Computed values

| Crystal | System | Theory | Remark | ¹⁷O C_Q [MHz] | Quadrupolar asymmetry |
|---|---|---|---|---|---|
| low-density a-InGaZnO₄ (ρ = 5.53 g/cm³) | O atom (bonded to 3 In; to 3 In and 1 Zn without the defect; 3.80 Å from the defect) at an O vacancy holding one H (charge -1; as H on metal; the missing O was bonded to 1 In and 2 Zn; nearest metals Zn at 1.2 Å, In at 1.9 Å, Zn at 2.1 Å, Ga at 3.1 Å and Zn at 3.7 Å) | r²SCAN | such values missed their lab check; a learned potential made the glass; metals trap two of the electrons, and in HSE06 such forms are almost never as stable as charge +1; includes a lasting rearrangement of the glass | 5.38 | 0.59 |